compound  space group  system  functional  change in volume [%]
SnZn4Se5  No. 139  P = 15 GPa  r2SCAN  -13.94